Computed values

formula  space group  expt.  functional  result
LiGa2PN4  I-4  -  r2SCAN meta-GGA  density 4.78 g/cm³; energy above competing phases 63 meV/atom; cohesive energy 4.47 eV/atom
rhombohedral NdMg2SbO6  R-3  -  r2SCAN meta-GGA  density 5.16 g/cm³; energy above competing phases 60 meV/atom
monoclinic InPaO4  P2/c  -  r2SCAN meta-GGA  density 8.83 g/cm³; energy above competing phases 7 meV/atom; cohesive energy 6.33 eV/atom
H-phase Ti2CS  -  density = 4.62 g/cm³ (theoretical density from lattice parameters)  r2SCAN meta-GGA  density 4.66 g/cm³; energy above competing phases -55 meV/atom; cohesive energy 6.41 eV/atom; states at Fermi level 0.24 per eV per atom
orthorhombic Mn8CoNiPt6  Fmm2  -  r2SCAN meta-GGA  density 12.75 g/cm³; energy above competing phases 47 meV/atom; cohesive energy 4.92 eV/atom; states at Fermi level 0.29 per eV per atom
Hg2GaSn  I-42d  -  r2SCAN+rVV10  density 10.32 g/cm³; energy above competing phases 108 meV/atom; cohesive energy 1.89 eV/atom; states at Fermi level 0.45 per eV per atom
rhombohedral Y5Zr4N8F2  R-3m  -  r2SCAN+rVV10  density 6.35 g/cm³; cohesive energy 6.84 eV/atom; states at Fermi level 0.212 per eV per atom
monoclinic Bi3GeVMoO12  P2  -  r2SCAN meta-GGA  density 7.17 g/cm³; energy above competing phases 23 meV/atom; cohesive energy 4.92 eV/atom
trigonal Rb2Pb2Ti2O7  P-3m1  -  r2SCAN meta-GGA  density 5.10 g/cm³; energy above competing phases -13 meV/atom; cohesive energy 5.21 eV/atom
trigonal La6N5F  P3112  -  r2SCAN meta-GGA  density 6.92 g/cm³; energy above competing phases -31 meV/atom; cohesive energy 5.87 eV/atom; states at Fermi level 0.24 per eV per atom
monoclinic FeAsO4  -  density = 4.32 g/cm³ (monoclinic, single crystal, specific gravity)  r2SCAN+rVV10  density 4.37 g/cm³; energy above competing phases 21 meV/atom; cohesive energy 4.73 eV/atom
weberite-type Ag2Te2O7  -  -  r2SCAN meta-GGA  density 6.84 g/cm³; energy above competing phases -1 meV/atom; cohesive energy 3.51 eV/atom
tetragonal Zr2O3  P-4m2  -  r2SCAN meta-GGA  density 6.79 g/cm³; energy above competing phases 24 meV/atom; cohesive energy 7.35 eV/atom; states at Fermi level 0.13 per eV per atom
cubic SrNbO3  -  -  r2SCAN+rVV10  density 5.81 g/cm³; energy above competing phases 5 meV/atom; cohesive energy 6.60 eV/atom; states at Fermi level 0.24 per eV per atom
cubic CsRbNaTlF6  F-43m  -  r2SCAN meta-GGA  density 5.28 g/cm³; energy above competing phases 2 meV/atom; cohesive energy 3.67 eV/atom
rhombohedral PtTi14As7Te14  R-3  -  r2SCAN meta-GGA  density 6.43 g/cm³; energy above competing phases 37 meV/atom; cohesive energy 4.30 eV/atom; states at Fermi level 0.47 per eV per atom
Ra2Sc5In3O2  I4/mmm  -  r2SCAN meta-GGA  density 5.90 g/cm³; energy above competing phases 45 meV/atom; cohesive energy 4.34 eV/atom; states at Fermi level 0.13 per eV per atom
CaSb2Te4  R-3m  -  r2SCAN+rVV10  density 5.70 g/cm³; energy above competing phases 42 meV/atom; cohesive energy 3.13 eV/atom
cubic Ag3TaS4  P-43m  -  r2SCAN meta-GGA  density 4.67 g/cm³; energy above competing phases -20 meV/atom; cohesive energy 4.12 eV/atom
orthorhombic CoO(OH)  Pnma  CoO(OH) (R-3m): density = 4.6 g/cm³  r2SCAN+U  density 5.40 g/cm³; energy above competing phases 22 meV/atom
triclinic Mg3CdIn5Ga3S16  P1  -  r2SCAN meta-GGA  density 4.14 g/cm³; cohesive energy 3.60 eV/atom
trigonal HfMo3Se8  P3m1  -  HSE06+D3  density 7.69 g/cm³; energy above competing phases 162 meV/atom
WMo2N3  P4/mmm  -  r2SCAN meta-GGA  density 10.09 g/cm³; energy above competing phases 72 meV/atom; cohesive energy 6.06 eV/atom; states at Fermi level 0.34 per eV per atom
TiNbO4  P21/c  -  r2SCAN meta-GGA  density 5.06 g/cm³; energy above competing phases 25 meV/atom; cohesive energy 6.77 eV/atom; states at Fermi level 0.37 per eV per atom
orthorhombic CaAl3  Cmcm  -  r2SCAN meta-GGA  density 2.40 g/cm³; energy above competing phases 75 meV/atom; cohesive energy 3.41 eV/atom; states at Fermi level 0.48 per eV per atom
trigonal Li4Ho3ScTe8  P-3m1  -  r2SCAN+rVV10  density 6.03 g/cm³; energy above competing phases 3 meV/atom
orthorhombic BaTi4O9  Pmmn  density = 4.55 g/cm³ (298 K)  r2SCAN meta-GGA  density 4.50 g/cm³; energy above competing phases 9 meV/atom; cohesive energy 6.67 eV/atom
wurtzite GeSi  P63mc  -  r2SCAN meta-GGA  density 3.93 g/cm³; cohesive energy 4.25 eV/atom
triclinic Tl22Cu8ScMoBr48  P-1  -  r2SCAN+U+rVV10  density 6.42 g/cm³; energy above competing phases 19 meV/atom
trigonal Hf2Tl2N  P-3m1  -  r2SCAN+rVV10  density 13.85 g/cm³; energy above competing phases 189 meV/atom; cohesive energy 5.25 eV/atom; states at Fermi level 0.65 per eV per atom
orthorhombic Li3FeAl2O6  Pna21  -  r2SCAN+U  density 3.02 g/cm³; energy above competing phases 26 meV/atom
La4AlN3  I4mm  -  r2SCAN meta-GGA  density 6.20 g/cm³; energy above competing phases 24 meV/atom; cohesive energy 5.46 eV/atom; states at Fermi level 0.28 per eV per atom